When Mg2PdAu8 (110) (C2/m) (11.6-Å-thick slab) is calculated with PBEsol, the density of electronic states g(E) within roughly 0.2 eV on either side of the Fermi level is 0.311 states/eV per atom.